{"compound": "gas-phase protolysis Ni(Me-amd)2 + HCOOH → Ni(Me-amd)(HCOO) + HMe-amd", "system": "HMe-amd: N,N'-dimethylacetamidine, Me-amd: N,N'-dimethylacetamidinate", "method": "ωB97X-D3(BJ)", "Ni-N distance (reacting bond in the first reactant) [Å]": 1.92, "Ni-N Mayer bond order (reacting bond in the first reactant)": 1.21, "Hirshfeld charge on the Ni in the first reactant [e]": 0.18, "H-O distance (reacting bond in the second reactant) [Å]": 0.97, "H-O Mayer bond order (reacting bond in the second reactant)": 0.95}
{"compound": "the transition state of the gas-phase protolysis Ni(Me-amd)2 + HI → Ni(Me-amd)I + HMe-amd", "system": "singlet path, step 2 of 2; HMe-amd: N,N'-dimethylacetamidine, Me-amd: N,N'-dimethylacetamidinate", "method": "ωB97X-D3(BJ)", "remark": "spin-contaminated", "Ni-N distance (bond that the reaction breaks) [Å]": 1.98, "Ni-N Mayer bond order (bond that the reaction breaks)": 0.69, "H-I distance (bond that the reaction breaks) [Å]": 2.59, "H-I Mayer bond order (bond that the reaction breaks)": 0.15, "Ni-I distance (bond that the reaction forms) [Å]": 2.74, "Ni-I Mayer bond order (bond that the reaction forms)": 0.45}